Q: What does DFT (PBEsol) give for shandite-type Ni3Sn2S2 ((11-20) in-plane biaxial strain of +3%)?
A: The density of states N(E) averaged over approximately EF ± 0.2 eV is 0.546 states/eV per atom, the energy difference ΔE with respect to the unstrained lattice is 12.23 meV atom⁻¹ and the mean in-plane normal stress in the tension-positive convention is 3.899 GPa.

Q: What does DFT (PBEsol) give for Cr1 N5 Nb1 W3 (P3m1) ((0001) in-plane biaxial strain of -1%)?
A: The density of states N(E) averaged over approximately EF ± 0.2 eV is 0.562 states/eV per atom and the spin polarisation of the electronic states near the Fermi level is 17.13 %.

Task: estimate the DFT (r2SCAN) result for α-MoSi2 (+1.5% equibiaxial strain in (110), other strain components zero).
Answer: density of states N(E) averaged over approximately EF ± 0.2 eV 0.075 states/eV per atom

Q: What does DFT (PBE) give for Ni1 Te1 (P63/mmc) (constrained to the CrTe lattice)?
A: The density of states N(E) averaged over approximately EF ± 0.2 eV is 0.883 states/eV per atom and the max. atomic spin moment ms is 0.000 μ_B.